Computed values

| crystal | space group | functional | surface energy [J/m²] |
|---|---|---|---|
| Bi2O7Ru2(211) surface | #227 | r2SCAN | 1.08 |
| Cl6Cs2NaSb double perovskite(210) surface | - | r2SCAN+rVV10 | 0.28 |